Calculated properties

amorphous InGaZnO₄, H atom (neighbours In at 1.78 Å (which has 4 O), In at 2.06 Å (5 O); nearest O at 2.45 and 2.71 Å) at an O vacancy holding two H (charge +2; as one H on metal and a hydroxyl; the missing O was bonded to 3 In; nearest metals In at 2.0 Å, In at 2.1 Å, In at 2.3 Å, Zn at 3.1 Å and In at 3.2 Å); HSE06 on r²SCAN geometries (remark: such values missed their lab check, which had only other elements; a learned potential made the glass); ²H quadrupole coupling constant C_Q 0.062 MHz; electric field gradient asymmetry parameter 0.20